1. Ge₄SeSTe₂ (Pm), 2/2 SL: rev-vdW-DF2 median optical transition energy 2.295 eV
2. β-RbCuC₂: hybrid DFT (HSE06) median optical transition energy 6.006 eV